Calculated properties

According to CCSD(T)//ωB97X-D3(BJ), the gas-phase dissociative ionization e⁻ + ReO2(NMe2) → ReO(NMe2) + O⁺ + 2 e⁻ (remark: not checked against measurements; a large triples correction) has a thermochemical threshold energy at 0 K of 20.86 eV.

According to ωB97M-V//ωB97X-D3(BJ), the gas-phase dissociation Ru(PhEt)(chd) → Ru(PhEt) + chd (PhEt: ethylbenzene, chd: 1,3-cyclohexadiene) (remark: not checked against measurements) has a bond dissociation energy at 0 K of 3.48 eV.

According to LDA, wurtzite ZnO ((0001) film at -3% biaxial strain) (remark: the same calculation in r2SCAN+rVV10 missed its lab check) has an optical permittivity perpendicular to c of 5.05 and an optical permittivity along c of 5.27.

According to r²SCAN ΔSCF on r²SCAN+rVV10 geometries, a C atom (in a molecule with no bond to the surface; bonded to H and 2 C; one of 3 alike) of intact adsorbed pyridine on a-SiO2 with OH coverage of 4.1 nm⁻² (θ = 0.69 nm⁻²) (remark: its lab check passed, but had no case like this; one small patch, and a learned potential made the glass; the surface is metastable, as it has a lower form) has a core-level C 1s binding energy (from the vacuum level of the adsorbate-free surface, calibrated to one measured line) of 290.56 eV.

At the RPBE//rev-vdW-DF2 level, AlH(N(CH3)2) adsorbed on Mo(110) (remark: the same calculation in rev-vdW-DF2 missed its lab check; a bond is so stretched that an adsorbate may be little more than its pieces) shows a formation energy (against Al(s), CH4(g), NH3(g) and H2(g)) of 1.17 eV.

At the r2SCAN level, As on N's site next to F on N's site in wurtzite GaN (space group P63mc) (in its lowest form at each charge) (remark: not checked against measurements) shows a relaxation volume (charge +2, Fermi level at the valence band top) of 23.7 Å³, a relaxation volume (charge +2, Fermi level at the conduction band bottom) of 35.2 Å³, a slope of the formation energy with tensile biaxial strain in the (001) plane (charge +2, Fermi level at the valence band top) of -531 meV/%, a slope of the formation energy with tensile strain under uniaxial stress along [100] (charge +2, Fermi level at the valence band top, minimum over orientations) of -186 meV/% and a slope of the formation energy with tensile strain under uniaxial stress along [100] (charge +2, Fermi level at the valence band top, maximum over orientations) of -165 meV/%.

According to r2SCAN, wurtzite ZnO doped with 25% Be on the cation sites ((0001) epitaxial film, +1% biaxial strain, alloy modeled by one Zn36Be12O48 SQS) (remark: not checked against measurements) has a longitudinal sound speed along c at open circuit of 6.86 km/s.

At the r2SCAN level, an O atom (bonded to 3 Ga; 3.93 Å from the defect) at an O vacancy holding two H (charge +2; as one H on metal and a hydroxyl; the missing O was bonded to 2 Ga and 2 Zn; nearest metals Ga at 1.8 Å, Zn at 2.2 Å, Ga at 2.3 Å, Zn at 2.5 Å and Ga at 3.2 Å) in amorphous Ga-Zn oxide (Ga:Zn = 5:1) (remark: not checked against measurements; a learned potential made the glass; without the cell's charged background, about 0.2 eV higher per unit of positive charge; with the core hole its sign may differ) shows an initial-state O 1s binding-energy shift (relative to its element's mean in the defect-free film) of 0.14 eV and an initial-state O 1s binding-energy shift (relative to the same atom without the defect) of 0.23 eV.

According to PBEsol, the Ru monomer on W(110) with a quarter of the first-layer atoms replaced by Pb (remark: not checked against measurements; the adatom is metastable, as it's lower once it enters or rearranges the surface; the added element's arrangement is assumed) has a hopping diffusion barrier in the easiest direction of 1.558 eV and a barrier for exchange with a surface atom of 1.376 eV.

According to PBEsol on HSE06 geometries, As_O in monoclinic gallium(III) oxide (charge +2, spin 1/2, on the O site with 3 Ga at a mean 1.91 Å, about C1 symmetry, nucleus: Ga with 4 O at 1.82 to 1.89 Å, 3.06 Å from the atom with the most spin) (remark: this charge is never the stable one) has a quadrupole coupling eQVzz/h of ⁶⁹Ga of 14.9 MHz and a net spin on the atom (in its Voronoi cell) of 0.005 electrons.

According to r²SCAN+rVV10//rev-vdW-DF2, AlBrI2 adsorbed on Al-terminated Al3Ti(110) (remark: the same calculation in rev-vdW-DF2 missed its lab check) has an adsorption energy (negative if bound) of -2.41 eV and a formation energy (against Al(s), HBr(g), HI(g) and H2(g)) of -5.35 eV.

At the ωB97M-V/SMD//B3LYP-D4 with 12 explicit outer waters and a learned potential's vibrations level, the aqueous conversion of [HfCl4(H2O)2] (octahedral, singlet) to [HfCl4(H2O)3] (pentagonal bipyramidal, singlet) (liquid water as the balancing species) (remark: not checked against measurements; unsure by about 10 kJ/mol) shows a standard Gibbs energy change at 25 °C of 13.0 kJ/mol.

At the r²SCAN+rVV10 level, 6.25 cat.% Sr-doped tetragonal (P42/nmc) HfO2 with charge-compensating vacancies on 3.12% of the oxygen sites and the dopants filling consecutive cation planes perpendicular to the c axis of the polar phase (no external stress, supercell composition Hf30Sr2O62) (remark: not checked against measurements; the tetragonal cell is distorted, and is tetragonal only on average) shows a mean optical permittivity of 4.64.

According to r2SCAN, off-center O on the Si site in dizirconium silicide (Zr2Si) (space group I4/mcm, tetragonal) has a relaxation volume (192-site supercell) of -2.7 Å³, a distance from the defect atom to the nearest Zr atom of 2.13 Å and a displacement of the O defect atom from the center of its site of 0.96 Å.

At the HSE06 on r²SCAN geometries level, an O atom (bonded to 1 In, 1 Ga and 1 Zn; 3.20 Å from the defect) at interstitial H (charge +1; as a hydroxyl; nearest metals Ga at 2.4 Å, Zn at 2.5 Å, Zn at 2.7 Å, Zn at 2.7 Å and Zn at 3.2 Å) in low-density a-InGaZnO4 (ρ = 4.75 g/cm³) (remark: such values missed their lab check; a learned potential made the glass) shows a quadrupole coupling C_Q of ¹⁷O of 5.54 MHz.

At the B3LYP-D4/C-PCM with no outer waters level, [WO(HO2)(O2)2(H2O)]⁻(aq) (distorted pentagonal bipyramidal, singlet, ligand bound by 5 O, protonated at O; ligand, in any protonation state: peroxide) (remark: a structure keeps a stray imaginary mode) shows a shortest bond length from W to the ligand's O of 1.955 Å, a longest bond length from W to the ligand's O of 2.004 Å, a bond length from W to oxo of 1.721 Å and a bond length from W to water of 2.471 Å.